{"formula": "CO2", "sg": "Cmce, no. 64", "observed": "CO2 (solid, Pa-3): refractive index 1.41 (at 589 nm)", "xc": "HSE06+D3(BJ)", "energy at which optical absorption first reaches 10 per micrometre [eV]": 9.735, "power reflection coefficient at 589 nm [%]": 3.885, "n(589 nm)": 1.491, "extinction coefficient at 589 nm": 0.000, "n(193 nm)": 1.619, "extinction coefficient at 193 nm": 0.000}